Calculated properties

We ran one-shot HSE06 on r2SCAN+rVV10 orbitals and geometries on an unsupported 6-cation-layer ZrO2 (-111) slab cleaved from the monoclinic P21/c phase (with 2 H2O taken up on each face, doped with 2 N for O and 1 O vacancy per 44 Å² cell, dopants in the second cation layer) (remark: not checked against measurements; sensitive to the arrangement of H; the k-mesh can miss a band edge) and found that its ionization energy of the surface near the dopants is 7.07 eV, its ionization potential on the side away from the dopants is 6.84 eV, its dopant-side electron affinity is 2.71 eV, its depth of the conduction band minimum below the vacuum level of the far face is 2.48 eV and its calculated electronic band gap (counting any surface states) is 4.36 eV.

We ran HSE on fluorine substituting for oxygen in amorphous indium zinc oxide with In:Zn = 1:1 (host O site with Zn/In/In/Zn neighbours originally at 1.96/2.09/2.14/2.22 Å) (remark: a learned potential made the glass; not checked against measurements; one site in one model) and found that its Fermi level, counted upwards from the conduction band minimum, at which the ion takes two electrons and parts into a neutral O vacancy and a distant ion (charge +1) is 0.73 eV.

We ran PBEsol ΔSCF on r2SCAN+rVV10 geometries on an O atom (in C3H7O2V; bonded to V) of the adsorbed product of the step O-H* + O-VO(OiPr)2* → (O)2VO(OiPr)* + iPrOH (earlier: VO(OiPr)3 binds at O-H and loses OiPr as iPrOH) on non-crystalline SiO2 carrying 4.1 OH per nm² of surface (areal coverage of 0.69 per square nanometer) (remark: its lab check passed, but had no case like this; one small patch, and a learned potential made the glass; the surface is metastable, as it has a lower form; the product may have lower forms) and found that its E_B(O 1s) (adsorbate-free surface E_vac = 0, calibrated to one experimental line) is 537.28 eV and its oxygen 1s core-electron binding energy shift (ΔCEBE) from the same level in the substrate is -0.88 eV.

We ran RPBE on r2SCAN geometries on vacancy-mediated migration of Ca in gold dialuminide [Fm-3m] (replacing aluminum, with an aluminum-site vacancy as its partner) (remark: the same calculation in r2SCAN missed its lab check; may not be converged with the cell's size) and found that its E_a for diffusion at constant c_v is 0.43 eV.

We ran r2SCAN ΔSCF on an In atom (with a share of the trapped electrons; neighbours O at 2.06, 2.21, 2.41 and 2.42 Å; nearest metal In at 2.85 Å; 2.13 Å from the defect) at an O vacancy with one H 2.1 Å away (charge -1; as H on metal; the missing O was bonded to 2 In, 1 Ga and 1 Zn; the metals nearest to the vacant site are In at 1.3 Å, In at 2.1 Å, Ga at 2.3 Å, Zn at 2.7 Å and Ga at 3.4 Å) in amorphous InGaZnO4 (cooled at 3 K/ps) (remark: not checked against measurements; a learned potential made the glass; metals trap two of the electrons, and in HSE06 such forms are almost never as stable as charge +1; without the cell's charged background, about 0.2 eV higher per unit of positive charge) and found that its In 3d BE shift vs. mean In BE of the defect-free film is -0.30 eV.

We ran r2SCAN + harmonic transition-state theory on V_N near the interface of coherently strained Al0.25Ga0.75N on GaN(0001) (3.5 Å into the Al0.25Ga0.75N from interface 1, the Ga face, (0001), of GaN against Al0.25Ga0.75N, total charge +2, reaction: H in the N vacancy → the vacancy + H on a nearby anion) (remark: one path at one site in one model; only H's modes are counted; no tunnelling; not checked against measurements) and found that its k_H/k_D for the forward reaction at 125 °C is 1.2, its k_H/k_D for the forward reaction at 400 °C is 1.3, its k_r,H/k_r,D at 125 °C is 4.1 and its k_r,H/k_r,D at 400 °C is 2.4.

We ran LAK on r2SCAN geometries on a Ga atom (bonded to 4 O; 3.79 Å from the defect) at an O vacancy (charge 0; the missing O was bonded to 2 Ga and 1 Zn; nearest metals Zn at 1.6 Å, Ga at 1.7 Å, Ga at 1.7 Å, Ga at 3.2 Å and Ga at 3.7 Å) in amorphous Ga-Zn oxide (Ga:Zn = 5:1) (remark: such values missed their lab check; a learned potential made the glass) and found that its nuclear quadrupole coupling constant C_Q of ⁷¹Ga is 18.2 MHz.

We ran ωB97M-V/C-PCM//B3LYP-D4 on the cleavage of the Al–O bond by HBr in water for the Al(OH)2(H2O)-OAl(OH)2(H2O) cluster model of Al2O3 (3 more waters included explicitly, 1 mol dm⁻³ etchant with its components already associated, proceeds directly with no adduct) (remark: this method missed its lab check; the metal has fewer neighbors than in many solids, so may react far more easily than its film; the metal may hold too few waters; ωB97M-V's barriers on metals are below measured ones; forms with a further bridge, which can be much lower, were left out) and found that its Gibbs free energy barrier at 25 °C (largest rise from the reactants or any preceding minimum) is 75.8 kJ/mol and its log10 of the Eyring rate constant per bond (s⁻¹) at 25 °C and 1 M preassociated etchant is -0.5.